Simulation summary

| Crystal | Space group | Theory | Result |
|---|---|---|---|
| Ca2Pt2Al | C2/c | r2SCAN | V_zz(Ca) 3.08 ×10²¹ V/m²; asymmetry parameter of the electric field gradient at Ca 0.93; Ca NQCC (absolute value) 3.04 MHz; highest zero-field quadrupole resonance frequency of the Ca nuclei 0.591 MHz; V_zz(Al) -2.31 ×10²¹ V/m²; asymmetry parameter of the electric field gradient at Al 0.49 |
| Sm3SbO3 | C2/m | r2SCAN | V_zz(Sb) 3.72 ×10²¹ V/m²; asymmetry parameter of the electric field gradient at Sb 0.55; Sb NQCC (absolute value) 48.9 MHz; highest zero-field quadrupole resonance frequency of the Sb nuclei 13.9 MHz |
| KLiAg2Cl4 | I222 | r2SCAN+rVV10 | V_zz(K) 0.043 ×10²¹ V/m²; asymmetry parameter of the electric field gradient at K 0.82; K NQCC (absolute value) 0.063 MHz; highest zero-field quadrupole resonance frequency of the K nuclei 0.035 MHz; V_zz(Li) 0.054 ×10²¹ V/m²; asymmetry parameter of the electric field gradient at Li 0.46 |
| LaPt2Ge | Pnma | r2SCAN | V_zz(La) -7.11 ×10²¹ V/m²; asymmetry parameter of the electric field gradient at La 0.69; La NQCC (absolute value) 35.4 MHz; highest zero-field quadrupole resonance frequency of the La nuclei 7.20 MHz; V_zz(Ge) 6.12 ×10²¹ V/m²; asymmetry parameter of the electric field gradient at Ge 0.45 |